{"formula": "an O vacancy in amorphous InGaZnO4 of low density (5.53 g/cm³)", "case": "168-atom sample no. 3", "xc": "HISS + transition-state theory with r²SCAN prefactors", "remark": "a learned potential made the glass; not checked against measurements; corrected for the glass's own relaxation", "log10 of the defect's diffusivity in cm²/s (charge +2, at 100 °C)": -20.2, "log10 of the defect's diffusivity in cm²/s (charge +2, at 200 °C)": -15.7, "log10 of the defect's diffusivity in cm²/s (charge +2, at 300 °C)": -12.9, "log10 of the defect's diffusivity in cm²/s (charge +2, at 400 °C)": -11.1}